Computed values

Calculations on the fluorine-on-oxygen substitutional defect in InGaZnO<sub>4</sub> (amorphous) (where the removed O had bonds to Ga (1.85 Å), Zn (2.05 Å) and In (2.16 and 2.55 Å)) with DFT (r2SCAN) (remark: a learned potential made the glass; not checked against measurements; one site in one model) yield a ΔE for filling V_O with ½F<sub>2</sub> (q = 0 → +1, E<sub>F</sub> = E<sub>CBM</sub>, negative if favorable) of -5.07 eV and a ΔE for filling V_O with ½F<sub>2</sub> (q = +2 → +1, E<sub>F</sub> = E<sub>CBM</sub>, negative if favorable) of -4.58 eV.